[PBEsol] tetragonal AuCaSi (P4/nmm, tetragonal): room-temperature resistivity = 47 μΩ cm
[PBEsol] Mg3Y4Al (P4/mmm): E_f = -0.2 eV per atom